crystal & space group & system & theory & remark & top zone-centre optical mode [cm-1] \\
\hline
SrCoO$_{6}$I & P312 & - & HSE & without LO-TO splitting & 738 \\
Zn$_{5}$Se$_{3}$Te$_{2}$ & C2/m & - & PET-OMAD-S (machine-learned potential) & without LO-TO splitting & 176 \\
TiWRu4Al2 & P4/mmm & - & PET-OMAD-S (machine-learned potential) & without LO-TO splitting & 382 \\
CdSnSSe & P-6m2 & - & r²SCAN & without LO-TO splitting & 229 \\
InGaAsBi & P3m1 & - & PET-OMAD-S (machine-learned potential) & without LO-TO splitting & 224 \\
rutile niobium dioxide & - & lattice parameters set to MoO$_{2}$ values & MACE-MPA-0 (machine-learned potential) & without LO-TO splitting & 528 \\
thallium(I) selenide (Tl$_{2}$Se) & P-3m1 & - & HSE & without LO-TO splitting & 109 \\
Ti4Ta4CrMo & P-1 & -3.6% biaxial strain in the (001) plane & GGA-PBEsol & without LO-TO splitting & 260 \\
Zn$_{2}$AlBiO$_{6}$ & R3 & - & r²SCAN & without LO-TO splitting & 625 \\
Ag$_{5}$BiF$_{8}$ & C2/m & lattice parameters set to Ag$_{5}$InF$_{8}$ values & GGA-PBEsol & without LO-TO splitting & 403 \\
cubic perovskite strontium metasilicate & - & at 15 gigapascals & SG4 & without LO-TO splitting & 711 \\
NiZrO$_{3}$ & R-3 & +1% biaxial strain parallel to (10-10) & MACE-MPA-0 (machine-learned potential) & without LO-TO splitting & 614 \\